Calculated properties

At the r2SCAN+U level, triclinic MnCmGeO$_{5}$ in P$\bar{1}$ shows a magnetic moment per Cm site of 6.37 μ_B. According to r²SCAN, tetragonal TiRu$_{3}$Al$_{2}$ in P4/mmm has a formation energy from the elements of -0.8 eV atom⁻¹.